Computed values

We ran PBE on a substitutional molybdenum impurity at the tungsten site in WC-type tungsten mononitride (1 in every 18 substituted) and found that its substitution energy is -0.63 eV.

When manganese at a substitutional site in cubic tantalum metal (Im-3m, no. 229) (12.5% Mn doping) is calculated with PBE, the electronic density of states near the Fermi level (within about 0.4 eV) is 1.187 states/eV per atom.